Task: estimate the HSE06 result for F5 Hf1 Rb1 (P4/mmm, no. 123).
Answer: theoretical energy band gap 8.54 eV

Q: What does HSE06 give for Pb2PtBr6 (P21/c)?
A: The theoretical energy band gap is 2.49 eV.

Task: estimate the HSE06 result for Hf2Co2SbAs (P-4m2).
Answer: theoretical energy band gap 1.53 eV

Q: What does r²SCAN0 give for Al1 F6 La1 (Fm-3m, no. 225)?
A: The theoretical energy band gap is 10.49 eV.

Q: What does r²SCAN give for Cd2 Ce1 F8 (I-42m, no. 121)?
A: The theoretical energy band gap is 2.60 eV.

Task: estimate the r²SCAN result for Cs2Ni3S2 (R-3m).
Answer: theoretical energy band gap 0.00 eV

Q: What does HSE06 give for Fe4 Se5 Te1 (P1, no. 1)?
A: The theoretical energy band gap is 1.33 eV.

Task: estimate the HSE06 result for Ba2 Ce1 Mo1 O6 (Fm-3m, no. 225).
Answer: theoretical energy band gap 0.33 eV

Q: What does HSEsol give for Cs2 Na1 P7 (P1, no. 1)?
A: The theoretical energy band gap is 2.34 eV.

Q: What does HSE06 give for Mg1 O6 Ra2 U1 (Fm-3m, no. 225)?
A: The theoretical energy band gap is 3.82 eV.

Task: estimate the r²SCAN+rVV10 result for Tl2O2(CO3) (Fmm2).
Answer: theoretical energy band gap 0.00 eV

Q: What does r²SCAN give for Ba2 In1 Rh3 (R-3m, no. 166)?
A: The theoretical energy band gap is 0.00 eV.

Task: estimate the HSE06 result for LiBaBi (P63/mmc).
Answer: theoretical energy band gap 1.09 eV

Task: estimate the HSE06 result for VPdGa (F-43m).
Answer: theoretical energy band gap 0.75 eV

Task: estimate the r²SCAN result for NiAuSn2 (P-3m1).
Answer: theoretical energy band gap 0.00 eV

Q: What does an optimally tuned hybrid with spin-orbit coupling give for Cu3PS4 (copper(I) tetrathiophosphate) (I-42m, no. 121)?
A: The theoretical energy band gap is 2.50 eV.

Task: estimate the r²SCAN result for Ga1 O6 Ta1 Th1 (Cm, no. 8).
Answer: theoretical energy band gap 4.40 eV

Task: estimate the HSE06 result for As2 Cu1 Li2 Y1 (P3m1, no. 156).
Answer: theoretical energy band gap 0.41 eV

Q: What does DD-RSH-CAM give for alpha-eucryptite (LiAlSiO4)?
A: The theoretical energy band gap is 9.90 eV.

Task: estimate the r²SCAN+rVV10 result for NiC2N4H2 (nickel(II) bis(hydrogencyanamide)) (Pnnm, no. 58).
Answer: theoretical energy band gap 2.09 eV

Measurements on BiO2 (C2/c) find an optical gap of 2.0 eV (monoclinic, powder, UV-Vis diffuse reflectance).
Task: estimate the HSE06 result for BiO2 (C2/c).
Answer: theoretical energy band gap 2.36 eV

Task: estimate the r²SCAN result for Cu6 S5 (P-3m1, no. 164).
Answer: theoretical energy band gap 0.00 eV

Q: What does HSE06 give for As2 O6 Sr1 (P-31m, no. 162)?
A: The theoretical energy band gap is 5.73 eV.